| Compound | Symmetry | Case | Theory | Remark | Result |
|---|---|---|---|---|---|
| La_Zr–V_O pair at the 180° (010) DW in polar o-phase ZrO<sub>2</sub> (Pca2_1) | - | X<sub>2</sub>^- mode changes sign across the DW, polar layers unshifted (locally Pbca), q = +1, pair at (0, 0, 0) and (-0.25, -0.25, 0.25) in the nonpolar reference cell, O_3c site, 1 pair/54 Å² of DW | LDA on r2SCAN+rVV10 geometries | not checked against measurements; uncorrected for its images' field, which can attract the wall; the defect changes its form as the wall passes | defect energy offset between the two domains, magnitude 0.000 eV |
| the gas-phase dissociative electron attachment e⁻ + (CH2SiH2)2 → C2H7Si2⁻ (SMILES [CH]1[SiH2]C[SiH2]1) + H | - | parent molecule: 1,3-disilacyclobutane | PBE0-D3(BJ)//ωB97X-D3(BJ) | not checked against measurements | thermochemical threshold at 0 K 2.35 eV |
| a-InGaZnO<sub>4</sub> (cooling rate 270 K/ps) | - | Ga atom (bonded to 5 O; 3.89 Å from the defect) at interstitial H (charge -1; as H on metal; nearest metals Ga at 1.7 Å, In at 2.3 Å, Ga at 2.5 Å, Ga at 2.6 Å and Zn at 3.1 Å) | HSE06 on r2SCAN geometries | such values missed their lab check; a learned potential made the glass; usually not the lowest form at this charge | ⁷¹Ga QCC (C_Q) -11.8 MHz |
| OH⁻-induced splitting of the Si–Si linkage in SiH(SiH<sub>3</sub>)<sub>2</sub>-SiH<sub>3</sub> (a molecular model of silicon) in water with N(CH<sub>3</sub>)<sub>4</sub>⁺ present | - | 3 additional explicit water molecules, 1 M preassociated etchant, associative pathway | ωB97M-V/SMD//B3LYP-D4 | this method missed its lab check | E<sub>el</sub>(reactant complex) − E<sub>el</sub>(separated reactants) -25.6 kJ/mol; electronic energy of the first transition state (Si-O bond formation) relative to the separated reactants -16.9 kJ/mol; electronic energy of INT1 (adduct) relative to the isolated reactants -35.9 kJ/mol; electronic energy of TS2 (Si–Si bond cleavage) relative to separated reactants -12.9 kJ/mol; E<sub>el</sub>(INT2, bond cleaved, new group on the center) − E<sub>el</sub>(separated reactants) -21.1 kJ/mol; ΔE(TS3, H transfer) relative to isolated reactants -13.3 kJ/mol |
| Ge dangling bond back-bonded to three Si atoms near the SiO<sub>2</sub>/relaxed Si<sub>0.75</sub>Ge<sub>0.25</sub>(001) interface | - | in the Si<sub>0.75</sub>Ge<sub>0.25</sub>, 0.6 Å away from interface 2 | hybrid DFT (HSE06) | one site in one model | net spin moment of the cell at charge +1 0.00 μ_B; d<sub>min</sub> of the Ge atom (bond to Si, q = +1) 2.321 angstrom; intrinsic atomic orbital charge, Ge atom, q = +1 0.23 e |
| the gas-phase dissociative ionization e⁻ + MoMeF4 → MoF4 + CH3⁺ + 2 e⁻ | - | - | ωB97M-V//ωB97X-D3(BJ) | not checked against measurements | thermochemical threshold at 0 K 11.56 eV |
| Al<sub>3</sub>Ni<sub>2</sub> | P-3m1, #164 | fluorine displaced off-center from the nickel lattice site | RPBE + defect scattering theory | not checked against measurements | Tr(Δρ<sub>0</sub>)/(3c) (c → 0) 23.8 μΩ cm per at.% |
| CH<sub>3</sub>CCH on the Si-terminated C49-TiSi<sub>2</sub>(021) surface (a < c < b) | - | - | RPBE//rev-vdW-DF2 | the same calculation in rev-vdW-DF2 missed its lab check on binding energies | harmonic-oscillator adsorption free energy at 10 Pa, 200 °C -0.04 eV; harmonic-oscillator adsorption free energy at 10 Pa, 300 °C 0.24 eV; harmonic-oscillator adsorption free energy at 10 Pa, 400 °C 0.51 eV |
| CdCoLa<sub>4</sub> | F-43m, #216 | structure optimized with r2SCAN | r2SCAN + spin-orbit coupling + Boltzmann transport with a constant mean free path | the same calculation in r2SCAN missed its lab check | Hall carrier density at 295 K from the absolute value of the average Hall coefficient 0.606 ×10²² cm⁻³; Hall mobility at 295 K normalized to a 1 nm mean free path 2.21 cm²/Vs |
| the reaction AlBrCl3* → AlBrCl2* + Cl* on Al-terminated Al3Ta(110) | - | - | r2SCAN+rVV10//rev-vdW-DF2 | the same calculation in rev-vdW-DF2 missed its lab check | activation energy from the adsorbed reactant 0.04 eV |
| Zn<sub>16</sub>Ti | Cmcm, #63 | - | rev-vdW-DF2 | - | minimum Ti-Zn distance 2.740 angstrom; nearest-neighbor Zn-Zn distance 2.504 angstrom |
| β-Si<sub>3</sub>N<sub>4</sub> | - | boron–carbon complex (B<sub>Si</sub>–C<sub>Si</sub>), charge +1, spin 1, about Cs symmetry, nucleus: N with 1 B at 1.61 Å and 1 Si at 1.81 Å, with the most spin | r2SCAN on HSE06 geometries | in a test radical the isotropic part was over 25% off the all-electron value | ¹⁴N Fermi contact hyperfine constant 47.0 MHz; axial part b of the ¹⁴N hyperfine interaction (A∥ = a<sub>iso</sub> + 2b) -19.3 MHz |
| gaseous IrI3⁻ | - | doublet, anion of: iridium triiodide | B2GP-PLYP-D3(BJ)//ωB97X-D3(BJ) | a ground state's spin is unsure | E<sub>elec</sub>(S = 3/2) − E<sub>elec</sub>(S = 1/2) 0.20 eV |
| nonpolar orthorhombic Pbcn HfO<sub>2</sub> co-doped with 6.25% V on the cation sublattice and 3.12% N on the anion sublattice | - | fully relaxed Hf<sub>30</sub>V<sub>2</sub>O<sub>62</sub>N<sub>2</sub> supercell, one special quasi-random structure | DFT (r2SCAN) | not checked against measurements | calculated band-gap energy (counting any defect levels) 2.63 eV |
| wurtzite GaN | P63mc | O on N's site next to Sn on Ga's site, charge 0, atom: O with 3 Ga at 1.89 to 1.91 Å, part of the defect | HSE06 ΔSCF on r2SCAN geometries | such values missed their lab check | O 1s core-level shift with respect to O_N in the +1 charge state -2.05 eV |
| OH-terminated amorphous Al<sub>2</sub>O<sub>3</sub> (7.2 OH nm⁻²) | - | reaction O-[C3H9Si]* + MoO2Cl2 → O-MoOCl2(O[C3H9Si])* at a full inhibitor layer of chlorotrimethylsilane (bound by SiMe3Cl + H* → SiC3H9* + HCl; 2.7 per nm²), surface cell area 1.11 nm², p = 10 Pa | transition-state theory on rev-vdW-DF2//r2SCAN+rVV10 | not checked against measurements; one patch of a glass that a learned potential made; the product can fall back, so it assumes a further step that takes 1 s; the slab has a lower form; with estimated vibrations | log₁₀ of the net reaction rate per surface site (s⁻¹) at 250 °C, side reactions ignored -11.4; log₁₀ of the net reaction rate per surface site (s⁻¹) at 400 °C, side reactions ignored -12.0; log₁₀ of the net reaction rate per surface site (s⁻¹) at 550 °C, side reactions ignored -12.4 |
| CoSi<sub>2</sub> | Fm-3m, #225 | vacancy-assisted titanium migration, substitutional on the Co site, paired with V_Co | DFT (r2SCAN) | - | net Bader charge of the Ti atom in the transition state 1.26 e; magnetic moment of Ti at the transition state 0.0 μ_B; saddle-point relaxation volume 11.8 Å3; shortest Ti–Si separation in the transition-state geometry 2.45 angstrom; shortest Ti–Co separation in the transition-state geometry 2.56 angstrom |
| gas-phase dissociative ionization e⁻ + Hf(NMe2)2(NEtMe) → Hf(NMe2)2⁺ + NEtMe + 2 e⁻ | - | - | ωB97M-V//ωB97X-D3(BJ) | not checked against measurements | thermochemical threshold at 0 K 9.48 eV |
| In + Tl system (two neutral atoms in free space) | - | lowest state found, head-on (180° c.m. scattering), c.m. energies | scalar-relativistic LDA | not checked against measurements; lacks spin-orbit coupling, which matters here | r<sub>min</sub> at 1 eV 2.107 angstrom; r<sub>min</sub> at 3 eV 1.991 angstrom; r<sub>min</sub> at 10 eV 1.785 angstrom; r<sub>min</sub> at 30 eV 1.552 angstrom; r<sub>min</sub> at 100 eV 1.279 angstrom |
| amorphous HfO<sub>2</sub> with a surface OH concentration of 6.7 per nm² | - | reaction O-H* + O-Hf(NMe2)3* → (O)2Hf(NMe2)2* + HNMe2 (later ligand exchange; following O-H* + Hf(NMe2)4 → O-Hf(NMe2)3* + HNMe2; the grafted Hf is bonded to one O and one OH of the surface), surface cell area 1.19 nm² | r2SCAN+rVV10 | one patch of a glass that a learned potential made | ΔZPE‡ -0.04 eV; ΔE<sub>ZPE</sub> of the reaction, with the products at infinite separation 0.01 eV |
| gaseous MoMeF4 | - | name: tetrafluoro(methyl)molybdenum | r2SCAN-D4//ωB97X-D3(BJ) | not checked against measurements; a ground state's spin is unsure | first adiabatic ionization energy 8.97 eV |
| [Cu(C<sub>2</sub>H<sub>5</sub>O<sub>7</sub>P<sub>2</sub>)(H<sub>2</sub>O)<sub>4</sub>]⁻ anion in water | - | square pyramidal, doublet, ligand bound by 1 phosphoryl O, protonated at alcohol O and phosphoryl O; ligand, in any protonation state: 1-hydroxyethane-1,1-diphosphonate | B3LYP-D4/C-PCM with 12 explicit outer waters | - | mean copper–phosphoryl oxygen bond length 1.940 angstrom; mean bond length ⟨Cu–O<sub>w</sub>⟩ 2.128 angstrom; number of H-bonds donated by the solute to the outer waters 8; number of H-bonds accepted by the solute from the outer waters 11 |
| O diffusion along the coincidence interface of Mo(110) with Ti-terminated TiN(111) | - | matched at 14:13 surface cells, rotated by 0.8°, TiN strained by 0.2% and -2.7% | DFT-PBEsol | the same calculation in r2SCAN missed its lab check; an idealized interface | segregation energy relative to the most stable site in bulk Mo (negative = favourable) -3.21 eV |
| amorphous multicomponent oxide with In, Ga and Zn cations in a mole ratio of 10:1:1 | - | O atom (bonded to 3 In; 3.72 Å from the defect) at an O vacancy (charge +2; the missing O was bonded to 3 In; nearest metals In at 1.7 Å, In at 2.3 Å, In at 2.4 Å, In at 3.1 Å and In at 3.3 Å) | HSE06 on r2SCAN geometries | such values missed their lab check; a learned potential made the glass; includes a lasting rearrangement of the glass | electric quadrupole coupling constant C_Q of the O-17 nucleus 5.60 MHz |